{"compound": "perovskite CaTiO3 with 2 Pb for Ca in 8 formula units", "system": "one quasi-random cell, stress-free, space group P42mc", "method": "r2SCAN+rVV10", "remark": "not checked against measurements", "average Pb bond length [angstrom]": 2.705, "smallest nearest-neighbor distance around Pb [angstrom]": 2.427, "CN_eff(Pb)": 9.9, "average Ca bond length [angstrom]": 2.479, "smallest nearest-neighbor distance around Ca [angstrom]": 2.318, "CN_eff(Ca)": 7.9}